DFT results

## Al3PAs2 (P3m1, #156)
SCAN results
remark: doubtful: it includes the strain energy of another functional's geometry
formation enthalpy: -0.65 eV atom⁻¹

## Ti-Cu-Ni compound TiCu2Ni2 (I4/mmm, #139)
GGA-PBEsol results
formation enthalpy: -0.05 eV atom⁻¹

## magnesium cadmium sulfide (MgCd7S8) (P3m1, #156)
HSE06 hybrid DFT results
remark: doubtful: it includes the strain energy of another functional's geometry
formation enthalpy: -0.89 eV atom⁻¹

## K2PdClBr3 (Amm2, #38)
SCAN+rVV10 results
formation enthalpy: -1.52 eV atom⁻¹